Calculated properties

Compound; Functional; Remark; Result
TiO2/InGaSb2 interface; r2SCAN with hybrid band edges; "a learned potential made the glass; this method failed its lab check"; "electron barrier 1.469 eV; hole barrier 3.071 eV"
Cu(111)/ML GeSe junction; r2SCAN+rVV10 with HSE06 band edges; this method failed a lab check: a barrier's change between two contacts, against spectra; "electron barrier 0.92 eV; hole barrier 0.95 eV"
amorphous Si0.7Zr0.3O2 on monolayer MoS2; r2SCAN with hybrid band edges; "a learned potential made the glass; this method failed its lab check"; "electron barrier 2.705 eV; hole barrier 3.397 eV"
TeO2(110) (P4_12_12) with a HfSi(001) (Pnma) overlayer; r2SCAN+rVV10 with HSE06 band edges; this method failed a lab check: a barrier's change between two metals on one substrate; "electron barrier 2.19 eV; hole barrier 1.94 eV"
Al0.9Ta0.1O1.6/4H-SiC interface; r2SCAN with hybrid band edges; "a learned potential made the glass; this method failed a lab check: barrier for electrons"; electron barrier 1.177 eV
interface between C49-TiSi2 and Si(111), with segregated Pt; r2SCAN with HSE06 band edges; this method failed its lab check; "electron barrier 0.67 eV; hole barrier 0.45 eV"
SnO2(101) (P4_2/mnm) with a Pt(111) (Fm-3m) overlayer; r2SCAN+rVV10 with HSE06 band edges; this method failed a lab check: a barrier's change between two metals on one substrate; "electron barrier 0.55 eV; hole barrier 2.30 eV"
SrZrN2(10-14) (R-3m) with an InTe(100) (Fm-3m) overlayer; r2SCAN+rVV10 with HSE06 band edges; this method failed a lab check: a barrier's change between two metals on one substrate; "electron barrier 0.69 eV; hole barrier 0.46 eV"